- cubic GaRuBa2O6 (space group Fm-3m): DFT (LDA) (remark: not the ground state) net moment 0.2 μB/atom
- tetragonal CuPd2Fe (space group P4/mmm): DFT (PBEsol) net moment 0.9 μB/atom
- trigonal Nb2FeSr3O9 (space group P-3m1): MS0 net moment 0.0 μB/atom
- CoPt8 (space group I4/mmm), -0.75% biaxial strain in the (001) plane: r2SCAN+rVV10 net moment 0.4 μB/atom
- tetragonal TbNaO2 (space group I41/amd), +1% (001) biaxial strain: DFT (PBEsol) net moment 1.5 μB/atom
- Fe2CoMn2Ni (space group P4mm): DFT (PBEsol) (remark: doubtful) net moment 0.3 μB/atom
- tetragonal Cu4Ti3 (space group I4/mmm), +1% axial strain in the [001] direction: DFT (PBEsol) net moment 0.0 μB/atom
- MnO (space group R3m), on the lattice of CoO: DFT (LDA) net moment 0.0 μB/atom
- monoclinic FeCaOS (space group P21), (100) in-plane biaxial strain of +2.4%, no out-of-plane cell relaxation: hybrid DFT (HSE06) net moment 0.0 μB/atom
- NiCo (space group Pm-3m): mBEEF net moment 1.3 μB/atom; vs measured: Co0.5Ni0.5 (alloy, Fm-3m): saturation moment per atom 1.14 μB
- trigonal V3TaS4Se4 (space group P3m1): rVV10+SOC net moment 0.2 μB/atom
- trigonal ReNb2ZrS8 (space group P3m1), -1.6% (0001) biaxial strain: vdW-DF (remark: doubtful: a missing or small moment may come from starting with too little spin, or none) net moment 0.0 μB/atom